wurtzite AlN, sulfur–hafnium defect pair (S_N–Hf_Al), q = 0, S = 1, approx. C3v by r²SCAN on HSE06 geometries -> net spin magnetization summed over all Al sites 0.49 electrons, net spin magnetization summed over all Hf sites 0.89 electrons, net spin magnetization summed over all N sites 0.43 electrons, net spin magnetization summed over all S sites 0.18 electrons
monoclinic ZrO2 [P21/c], La on Zr's site next to N on O's site, charge +3, spin 1/2, on the O site with 3 Zr at a mean 2.09 Å, about C1 symmetry, nucleus: Zr with 7 O at 2.04 to 2.44 Å, 3.41 Å from the atom with the most spin by PBEsol on HSE06 geometries (remark: the isotropic part is numerically unsure by about 3 MHz; the isotropic part lacks core polarization) -> ⁹¹Zr isotropic hyperfine coupling constant -8.40 MHz
a-GaZnO (Ga:Zn = 2:1), O atom (bonded to 2 Ga and 1 Zn; 3.51 Å from the defect) at an O vacancy (charge +2; the missing O was bonded to 2 Ga and 1 Zn; nearest metals Zn at 2.2 Å, Ga at 2.7 Å, Ga at 3.3 Å, Ga at 3.5 Å and Zn at 3.5 Å) by HSE06 on r²SCAN geometries (remark: such values missed their lab check; a learned potential made the glass) -> ¹⁷O quadrupole coupling C_Q (eQV_zz/h) 5.09 MHz
amorphous InGaZnO4 of low density (4.75 g/cm³), O atom (neighbours Ga at 1.85 Å (which has 4 O), In at 2.10 Å (6 O), In at 2.18 Å (3 O); 3.72 Å from the defect) at an O vacancy holding one H (charge 0; as H on metal; the missing O was bonded to 1 In, 1 Ga and 1 Zn; nearest metals In at 2.1 Å, Zn at 2.1 Å, Ga at 3.0 Å, Ga at 3.5 Å and Zn at 3.7 Å) by DFT-r2SCAN (remark: not checked against measurements; a learned potential made the glass; this form is never the stable one in HSE06) -> ¹⁷O isotropic hyperfine coupling constant -72.4 MHz, principal ¹⁷O HFCC (smallest in magnitude) -61.6 MHz, intermediate-magnitude principal value of the ¹⁷O hyperfine tensor -62.1 MHz, largest-magnitude ¹⁷O A-tensor principal component -93.3 MHz